Computed values

Within HSE06 ΔSCF on r2SCAN+rVV10 geometries, a surface O atom (bonded to H and Si, and to Mg of the adsorbate; 0.2 Å above the adsorbate-free surface's top heavy atom) beside intact adsorbed MgCp2 on hydroxylated α-cristobalite SiO2(101) (single silanols, 4.9 OH/nm²) (coverage 0.61 per nm²) (remark: its lab check passed, but had no case like this; partly dissociated, with a bond stretched by over 18%) is found to have a core-level O 1s binding energy (from the vacuum level of the adsorbate-free surface, calibrated to one measured line) of 538.82 eV and a core-level O 1s binding-energy shift (relative to the substrate's own line) of 0.87 eV.
A surface O atom (bonded to H and Zr, and to C of the adsorbate; 0.7 Å above the adsorbate-free surface's top heavy atom) beside intact adsorbed acetylacetone (enol) on (-111)-oriented monoclinic ZrO2 after surface hydroxylation (4.5 × 10¹⁴ OH/cm² in bridging sites) (coverage 0.75 per nm²) was studied in PBEsol ΔSCF on r2SCAN+rVV10 geometries (remark: its lab check passed, but had no case like this; at best metastable, as a reacted form is lower; a bond of the surface opens), where its core-level O 1s binding energy (from the vacuum level of the adsorbate-free surface, calibrated to one measured line) equals 537.40 eV and its core-level O 1s binding-energy shift (relative to the substrate's own line) equals 2.57 eV.
Within PBEsol ΔSCF on r2SCAN+rVV10 geometries, the hydroxylated monoclinic HfO2 (-111) facet with 2.3 terminal OH and 2.3 μ-OH groups per nm² (remark: its lab check passed, but had no case like this) is found to have a core-level O 1s binding energy (interior line, about 5 Å deep, from the vacuum level, calibrated to one measured line) of 535.35 eV.
An O atom (bonded to C and Al, and to Si of the surface) of intact adsorbed AlMe2(OiPr) on bare Si(100) in the p(2×2) buckled-dimer reconstruction (coverage 0.85 per nm²) was studied in HSE06 ΔSCF on r2SCAN+rVV10 geometries (remark: its lab check passed, but had no case like this; at best metastable, as a reacted form is lower), where its core-level O 1s binding energy (from the vacuum level of the adsorbate-free surface, calibrated to one measured line) equals 537.53 eV.
Within HSE06 ΔSCF on r2SCAN+rVV10 geometries, an O atom (in H2HfO2; bonded to H and Hf; one of 2 alike) of the adsorbed product of the step O-H* + O-Hf(OH)3* → (O)2Hf(OH)2* + H2O (earlier: HfCl4 binds at O-H and loses Cl as HCl, then H2O replaces the grafted group's Cl with OH, releasing HCl (three times)) on hydroxylated α-Al2O3(0001) (15.3 bridging OH/nm²) (coverage 0.73 per nm²) (remark: its lab check passed, but had no case like this; the product may have lower forms) is found to have a core-level O 1s binding energy (from the vacuum level of the adsorbate-free surface, calibrated to one measured line) of 535.39 eV and a core-level O 1s binding-energy shift (relative to the substrate's own line) of 1.24 eV.
Within RPBE ΔSCF on r2SCAN+rVV10 geometries, a surface O atom (bonded to Ru, and to C of the adsorbate; 0.9 Å above the adsorbate-free surface's top heavy atom) beside intact adsorbed thiophene on O-precovered Ru(0001) (0.25 ML, hcp sites, 2×2) (coverage 0.99 per nm²) (remark: its lab check passed, but had no case like this; partly dissociated, with a bond stretched by over 18%; a bond of the surface opens) is found to have a core-level O 1s binding energy (from the Fermi level, calibrated to one measured line) of 530.29 eV.
A surface O atom (bonded to 3 Mo, and to Hf of the adsorbate; 0.2 Å above the adsorbate-free surface's top heavy atom; one of 2 alike) beside intact adsorbed HfI4 on Mo(110) with half a monolayer of O adsorbed at three-fold hollows in a (2×1) pattern (coverage 0.89 per nm²) was studied in r2SCAN ΔSCF on r2SCAN+rVV10 geometries (remark: its lab check passed, but had no case like this), where its core-level O 1s binding energy (from the Fermi level, calibrated to one measured line) equals 530.93 eV.